Simulation summary

With DFT-r2SCAN, we obtain for C in an interstitial position in RuAl (Pm3̄m) (most stable position, C coordination: 2 Al + 4 Ru, C precursor: CH₄, by-product: H₂) (remark: not checked against measurements) a solution energy (without zero-point energy) of 2.52 eV and a solution energy (with zero-point energy) of 1.97 eV.

With DFT-r2SCAN, we obtain for Br trapped at a vacancy of Al in NiAl (Pm-3m) (Br next to 8 Ni and 6 Al, including the vacancy's formation, Br taken from HBr with release of H2, removed Al referred to the pure element) (remark: not checked against measurements) a solution energy (without zero-point energy) of 5.12 eV and a solution energy (with zero-point energy) of 5.11 eV.

With DFT-r2SCAN, we obtain for gold interstitial in amorphous WN (largest-void insertion with ionic relaxation, mean of the per-site values) (remark: not checked against measurements; a learned potential made the glass; the glass settled further at some sites) a solution energy (against bulk Au) of 1.21 eV.

With PBEsol on r2SCAN geometries, we obtain for copper interstitial in amorphous As₂Se₃ (charge -1, Fermi level at the gap centre, ⟨lowest-energy site⟩ averaged over the simulation cells) (remark: not checked against measurements; a learned potential made the glass; the guest binds to a flaw of the glass in some cells) a solution energy (against bulk Cu) of -0.20 eV and a solution energy (against a free Cu atom) of -4.27 eV.